Computed values

With r2SCAN+rVV10, we obtain for the reaction PH3(g) + Cl* → PH2* + HCl(g) (exchange with a surface group; the two bonds swap partners) at a surface Si atom on Cl-covered Si(110) (1.25 nm² cell) (remark: not checked against measurements; includes the strain of a crowded layer) an activation energy from the adsorbed state of 3.30 eV, a transition state energy with respect to the isolated reactants of 3.14 eV, a reverse barrier from the adsorbed products of 2.82 eV and an Ea,overall incl. desorption (largest energy increase from any state to a later one) of 3.30 eV.

Calculations on a Zn atom (bonded to 4 O; 3.92 Å from the defect) at an O vacancy holding one H (charge +1; as H on metal; the missing O was bonded to 3 In and 1 Zn; nearest metals Zn at 1.7 Å, In at 2.2 Å, In at 2.5 Å, In at 2.6 Å and In at 3.4 Å) in amorphous In-Ga-Zn oxide (In:Ga:Zn = 3:1:2) with LAK on r2SCAN geometries (remark: such values missed their lab check; a learned potential made the glass; includes a lasting rearrangement of the glass) yield a QCC C_Q for Zn-67 of -14.5 MHz.

With r2SCAN, we obtain for an O atom (bonded to 3 In; to 4 In without the defect; 2.90 Å from the defect) at interstitial H (charge -1; as a hydroxyl; nearest metals In at 2.4 Å, In at 2.5 Å, In at 2.6 Å, In at 2.8 Å and In at 3.1 Å) in amorphous In2O3 (a-In2O3) (remark: not checked against measurements; a learned potential made the glass; the structure isn't a minimum in HSE06; metals trap two of the electrons, and in HSE06 such forms are almost never as stable as charge +1; includes a lasting rearrangement of the glass; without the cell's charged background, about 0.2 eV higher per unit of positive charge; with the core hole its sign may differ) an initial-state oxygen 1s core-electron binding energy minus its mean value in the film without defects of -0.61 eV and a defect-induced initial-state shift in the O 1s binding energy of the same atom of -0.73 eV.

With B2GP-PLYP-D3(BJ)//ωB97X-D3(BJ), we obtain for the gas-phase dissociative electron attachment e⁻ + HfF(NMe2) → HfF⁻ + NMe2 (remark: not checked against measurements) an Eth (thermochemical, 0 K) of 3.98 eV.

Calculations on Co/Si-terminated CoSi(100) with one Co atom 3.0 Å below the surface replaced by Ge with rev-vdW-DF2 (remark: metastable, as a structure with a displaced host atom lies over 1 eV lower) yield a Ge z-coordinate relative to the top atoms of the clean slab (positive towards vacuum) of -2.74 Å, an off-center displacement of Ge of 0.34 Å, a d_min(Ge–Co) of 2.41 Å, a d_min(Ge–Si) of 2.50 Å, a net charge on germanium (Bader partitioning) of 0.09 e and a maximum atomic displacement d_max in the host of 0.53 Å.

Calculations on Mo(cyclo[CCHCHCHCHCH]) adsorbed on Mo/Si-terminated tetragonal MoSi2(110) with RPBE//rev-vdW-DF2 (remark: the same calculation in rev-vdW-DF2 missed its lab check) yield a formation energy relative to Mo(s), CH4(g) and H2(g) of 8.16 eV.

With CCSD(T)//ωB97X-D3(BJ), we obtain for the gas-phase electron-impact dissociative ionization e + SiHClBr2 → SiHClBr⁺ + Br + 2e (remark: not checked against measurements) an Eth (thermochemical, 0 K) of 11.60 eV.

With r2SCAN+rVV10, we obtain for Sc-doped monoclinic Hf0.5Zr0.5O2 (P21/c) with Sc on 12.5% of cation sites and charge-compensating vacancies on 3.12% of O sites (εxx = εyy = +2% referred to the polar phase's (001) plane, this phase's own lowest-energy orientation, one SQS realization, Hf14Zr14Sc4O62) an average dynamical charge of Sc, Born (transverse) of 3.89 e, an average dynamical charge of Hf, Born (transverse) of 5.12 e, an average dynamical charge of Zr, Born (transverse) of 5.18 e and an average dynamical charge of O, Born (transverse) of -2.58 e.

Calculations on oxygen interstitial defect in amorphous In-Ga-Zn oxide of metal composition In:Ga:Zn = 3:2:1 (at a site where it rests at charge 0 as a peroxide ion, with O bonded to Ga at 1.94 Å, Ga at 2.00 Å, and O bonded to Zn at 1.97 Å, Zn at 2.35 Å) with HSE06 (remark: a learned potential made the glass; not checked against measurements, and a related check on crystals missed; a single hole may be bound too weakly; one site in one model) yield a transition level ε(0/-) measured down from the CBM of 0.69 eV, a transition level ε(-/2-) measured down from the CBM of 1.02 eV, a transition level ε(0/-) measured from the VBM of 1.84 eV and a transition level ε(-/2-) measured from the VBM of 1.51 eV.

Calculations on N_i in cubic diamond (C) (charge 0, spin 1/2, about C2v symmetry, nucleus: C with 4 C at 1.52 to 1.55 Å, 2.47 Å from the atom with the most spin, mean of 2 alike) with HSE06 yield an isotropic HFCC for ¹³C of 10.1 MHz, an axial component b of the carbon-13 hyperfine tensor (A∥ = a + 2b) of 1.15 MHz, a spin density integrated over the atom's Voronoi cell of 0.002 electrons and a local s-channel spin population (PAW-sphere projection) of 0.001 electrons.

Calculations on a rutile-type TiO2–SnO2 superlattice with (110) interfaces (3 and 1 cation planes in turn, stress-free, space group P1, the ideal rutile cell's axes a ≤ b) with LDA (remark: not checked against measurements; the rutile cell can't hold a distortion that may lower it; undoped rutile TiO2 comes out much too soft) yield a mean Ti polar displacement along the a axis of 0.025 Å, a mean Ti polar displacement along the b axis of 0.025 Å and a mean Ti polar displacement ⟨uc⟩ of 0.016 Å.

With r2SCAN+rVV10, we obtain for the reaction SiCl4 → SiCl3* + Cl* (dissociative adsorption) on unpassivated Mo(110) surface (surface cell area 1.12 nm²) a zero-point vibrational energy (ZPVE) correction to the barrier height, measured from the adsorbed state of -0.01 eV, a ΔZPE of the transition state relative to the separated reactants of -0.01 eV and a ZPE(adsorbed state before reaction) − ZPE(separated reactants) of 0.01 eV.

Calculations on zinc blende ZnO doped with 25% Cd on the cation sites (no applied stress, one SQS realization with cell contents Zn36Cd12O48) with HSE06 on r2SCAN+rVV10 geometries (remark: not checked against measurements) yield an energy relative to the wurtzite-type (B4) structure of 26.5 meV per formula unit.

With scalar-relativistic CCSD(T), we obtain for an isolated neutral B–Kr atom pair (lowest-energy state found, zero impact parameter, as a function of c.m. collision energy) (remark: not checked against measurements) a r_min at 1000 eV of 0.3648 Å and a r_min at 3000 eV of 0.2177 Å.

Calculations on In_Ir in IrSi(011) (Si-terminated, site depth 0.6 Å) (b < a < c setting, In relaxes off-site) with BEEF-vdW on rescaled rev-vdW-DF2 geometries (remark: the same calculation in rev-vdW-DF2 missed its lab check on pure metals; reference state: a whole plane shifted sideways, so it may depend on the slab's size) yield a segregation energy relative to the equivalent site 3.5 Å below the surface (negative if this site is favored) of -1.48 eV.

With r2SCAN+rVV10, we obtain for wurtzite GaN with 8.33% Gd on the cation sublattice ((0001) thin film, in-plane biaxial strain -2%, one Ga44Gd4N48 quasirandom supercell, homogeneous ferroelectric switching along the path through the planar h-BN-like configuration) (remark: this method missed its lab check; real films switch at far lower fields) an Ec,int from the path's maximum slope, forward direction of 50.7 MV/cm and an intrinsic Ec from the steepest slope of the path (backward) of 51.2 MV/cm.